compound  case  functional  remark  work function φ [eV]
RhPCl₂  substitutional silicon impurity at the phosphorus site in a sheet, 1-in-9 replacement  AM05  doubtful  6.45